Calculated properties

Calculations on Cd2Zn3Te5 in No. 119 with MACE-MPA-0 (machine-learned potential) yield a ΔHf of -0.48 eV atom⁻¹.
With MACE-MPA-0+D3(BJ) (machine-learned potential), we obtain for Y2ScGaN4 in No. 47 a ΔHf of -1.35 eV atom⁻¹.